[HSE06] Ta4W (I4/m): theoretical band gap = 0.00 eV
[HISS] HfNi2Si3 (P-4m2): theoretical band gap = 0.00 eV
[HSE06] Zn2SeTe (R-3m, No. 166), at the lattice parameters of Sn2SeTe: theoretical band gap = 0.00 eV [experiment: unstrained ZnSe0.5Te0.5 (alloy, F-43m): band gap 2.3 eV]
[r²SCAN+SOC] PdIn2 (Fm-3m, No. 225): theoretical band gap = 0.00 eV
[HSE06] LiScPtSi (F-43m, No. 216), +2% equibiaxial strain in (001), other strain components zero: theoretical band gap = 1.48 eV
[DD-RSH-CAM] Sr3Ti2SnO9 (P-3m1, No. 164): theoretical band gap = 5.50 eV
[r2SCAN] B3P2Sb (P3m1, No. 156), +0.75% equibiaxial strain in (0001): theoretical band gap = 0.48 eV
[r²SCAN-L] Pb4ZnS2Te3 (R3m, No. 160): theoretical band gap = 0.95 eV
[GW (G0W0@HSE06)] Ga3ScO6 (R-3, No. 148): theoretical band gap = 5.12 eV
[GW (G0W0@r²SCAN)] Cd3HgSe4 (Cm, No. 8): theoretical band gap = 0.97 eV
[r²SCAN+rVV10] Ca2NiPtGa (Imm2, No. 44): theoretical band gap = 0.00 eV
[r²SCAN+D3(BJ)-ATM] Rb2P3N3 (Fmmm): theoretical band gap = 0.46 eV
[HISS] lead disulfide (R-3m, No. 166), at the lattice parameters of SnS2: theoretical band gap = 0.84 eV
[HSE06] La2RuCuZn4 (Amm2, No. 38): theoretical band gap = 0.00 eV
[SCAN] Ga3Al3P2Sb4 (P3m1, No. 156), -0.75% [11-20] uniaxial strain: theoretical band gap = 0.00 eV
[r2SCAN] NbPd3 (Fmmm, No. 69): theoretical band gap = 0.00 eV
[r²SCAN0] Ba2YAg5S6 (C2/m, No. 12): theoretical band gap = 2.99 eV
[PBEsol] HfPdAgGa (F-43m, No. 216), at the lattice parameters of HfPdCuGa: theoretical band gap = 0.00 eV
[HSE06] MgAg2SnTe4 (I-4, No. 82), -1.2% [100] uniaxial strain: theoretical band gap = 1.15 eV
[optB88-vdW] In4Se3S (R3m, No. 160), +1% axial strain along [11-20] at fixed cross-section: theoretical band gap = 0.35 eV
[HSE06] SnIrF6 (R-3) (remark: doubtful: it relaxed to a cell whose proportions differ from the given one's by over 8%): theoretical band gap = 0.00 eV
[PBEsol0+SOC] LiSc2NbO6 (R3, No. 146), +4.5% equibiaxial strain in (0001), other strain components zero: theoretical band gap = 6.06 eV
[HSE06+D3(BJ)] Bi2As3P3S12 (Pm): theoretical band gap = 1.26 eV
[HISS] Pd3HgO6 (Cmmm, No. 65), at the lattice parameters of Pd3ZnO6: theoretical band gap = 1.97 eV